Computed values

| Crystal | Case | Functional | Remark | Initial-state In 1s core-level binding energy shift relative to the In average in the defect-free film [eV] | Initial-state contribution to the In 1s binding energy shift, referenced to the same atom with no defect present [eV] |
|---|---|---|---|---|---|
| InGaZnO<sub>4</sub> quenched into the amorphous state at 270 K ps⁻¹ | In atom (bonded to 5 O; 3.87 Å from the defect) at an O vacancy holding one H (charge +1; as H on metal; the missing O was bonded to 2 In and 1 Ga; nearest metals Ga at 1.9 Å, In at 2.3 Å, In at 2.6 Å, Zn at 2.8 Å and In at 3.1 Å) | r2SCAN | not checked against measurements; a learned potential made the glass; without the cell's charged background, about 0.2 eV higher per unit of positive charge; with the core hole its sign may differ | 0.18 | 0.19 |